Calculated properties

Task: estimate the DFT-r2SCAN result for Cu at the Σ9 (114)[1-10] symmetric tilt grain boundary in bcc Mo (one solute atom per 0.84 nm²) (remark: not checked against measurements).
Answer: free surface segregation energy E_seg (bulk Mo substitutional reference, as-cleaved solute site, exothermic negative) -1.55 eV